DFT (PBEsol) run on orthorhombic Ag2 Ge1 O4 Pb1 (space group I222, orthorhombic), at p = 12 GPa finished: harmonic average of the effective mass of holes over crystal directions = 0.780 m0
PBEsol+D3(BJ) run on C26H12S8 (space group P-1) (remark: doubtful) finished: harmonic average of the effective mass of holes over crystal directions = 1.180 m0
rev-vdW-DF2 run on triclinic Hf1 S5 Te1 Zr2 (space group P1, triclinic), -1% equibiaxial strain in (001) finished: harmonic average of the effective mass of holes over crystal directions = 0.333 m0, energy relative to the unstrained structure = 2.252 meV atom⁻¹, average of the two in-plane principal stresses (tension taken as positive) = -1.427 GPa
vdW-DF-cx run on tetragonal Ca1 Cl3 Rb1 (space group P4/mbm, tetragonal), lattice fixed to that of RbSrCl3 (remark: doubtful) finished: harmonic average of the effective mass of holes over crystal directions = 2.190 m0